Computed values

Formula	Symmetry	System	Method	Remark	Result
Y5RuCu4	P4/mmm	(110) surface, 4.8 Å film	MACE-MPA-0 (machine-learned potential)	-	surface energy 0.92 J/m2
BaBiClSr	Cm	-	rMS-RPBEl	-	computed band gap 1.09 eV
YMnCo4	F-43m	neutral Y vacancy, 24-atom cell	PBEsol	-	density of states within about 0.4 eV of the Fermi level 1.098 states/eV per atom; spin polarisation near the Fermi level -52.44 %; largest spin moment on one atom 3.663 μB
SZr2	P6_3/mmc	substitutional hafnium impurity at the zirconium site, 1 in 16	r²SCAN	-	density of states within about 0.4 eV of the Fermi level 0.470 states/eV per atom
SnGe2	Imma	(110) surface, 6.0 Å film, hydrogen-capped	PBEsol	-	surface energy relative to the bulk and H2 molecules 0.383 J/m²
CaPdBi	F-43m	(110) surface, 11.8 Å film	HSE06	-	work function 3.67 eV
CaMgO8S2	P-3m1	substitutional copper impurity at the magnesium site, 1 in 6	PBEsol	-	substitution energy 6.15 eV
Pd2ScZn3	P6/mmm	-	LDA	doubtful: it includes the strain energy of another functional's geometry	formation energy -0.57 eV/atom
Hf7Ta	Im-3m	-	HSE06	-	density of states within about 0.4 eV of the Fermi level 1.523 states/eV per atom; highest zone-centre vibration of the computed cell 131.7 cm⁻¹
BaIn3Zn	I4mm	(100) surface, 7.1 Å film	HSE06	doubtful: it includes the strain energy of another functional's geometry	surface energy 0.68 J/m2
AuMgSr2	P4/mmm	(110) surface, 16.1 Å film	PBEsol	-	work function 2.68 eV
Co3Fe3Ni4	P3m1	-	SevenNet-0 (machine-learned potential)	-	bulk modulus 140 GPa
Ag5Pd	Cmmm	-	HSE12	-	density of states within about 0.2 eV of the Fermi level 0.200 states/eV per atom
Al3Co4Ta	I4/mmm	-	r²SCAN	-	density of states within about 0.4 eV of the Fermi level 0.339 states/eV per atom; spin polarisation near the Fermi level 41.40 %; largest spin moment on one atom 0.767 μB
CoFe3Si4	R3	substitutional gold impurity at the iron site, 1 in 12	PBEsol	-	substitution energy 2.17 eV
Au2Cu2Sn	P4/mbm	Pb substituting for Sn, 1 in 6	HSE06	-	density of states within about 0.4 eV of the Fermi level 0.210 states/eV per atom
MoCr	Fd-3m	-	HSE12s	-	computed band gap 0.00 eV
Al5La3Ni	P31m	substitutional tin impurity at the aluminum site (9-fold site), 1 in 15	r2SCAN+rVV10+SOC	-	density of states within about 0.4 eV of the Fermi level 0.588 states/eV per atom
FeZn	P4/mmm	-	r2SCAN+rVV10	-	net magnetic moment 1.26 μB/atom
AuGa3Ge2La3	P-62m	(10-10) surface, 18.9 Å film	vdW-DF2	-	density of states within about 0.2 eV of the Fermi level 0.510 states/eV per atom
Ba2Sn3Zn6	P31m	-	AM05	-	density of states within about 0.4 eV of the Fermi level 0.261 states/eV per atom
BaCd2K2Te4	P-1	-	r2SCAN+D4	-	computed widest gap near the Fermi level 1.649 eV; computed gap between filled and empty levels 1.649 eV
Pb2SiGeO6	Fm-3m	-	AM05	-	transverse speed of sound in a polycrystal 3.633 km/s; elastic Debye temperature 544.9 K
NbRh	P4/mmm	substitutional lithium impurity at the niobium site, 1 in 16	HSE06	-	density of states within about 0.4 eV of the Fermi level 0.660 states/eV per atom
N4Ta2TiW	P3m1	-	PBEsol	-	formation energy -1.22 eV/atom
AlCa2Cu4Ge3	C222	substitutional manganese impurity at the copper site (site 3 of 3), 1 in 12	PBEsol	-	density of states within about 0.4 eV of the Fermi level 0.420 states/eV per atom; spin polarisation near the Fermi level -2.55 %; largest spin moment on one atom 2.594 μB
Co2Sc3Zn	P4/mmm	(110) surface, 8.7 Å film	mBEEF	-	work function 3.78 eV
Cs2GeBr5I	I4mm	-	PET-OMat-S (machine-learned potential)	-	formation energy -1.22 eV/atom
Hf2NbS8Zr	P-3m1	substitutional antimony impurity at the sulfur site (site 1 of 4), 1 in 24	mBEEF	-	density of states within about 0.4 eV of the Fermi level 0.292 states/eV per atom
La2Sc2Bi2P	I4/mmm	neutral La vacancy, 35-atom cell, from the pure elements	LDA	doubtful: it includes the strain energy of another functional's geometry	formation energy 2.22 eV
1T-HfSe2	P-3m1	sheet, 1 layer	PET-MAD-S 1.6+D3(BJ) (machine-learned potential)	-	formation energy -1.46 eV/atom
PSZr	P4/nmm	(100) surface, 3.6 Å film	r²SCAN	-	work function 4.78 eV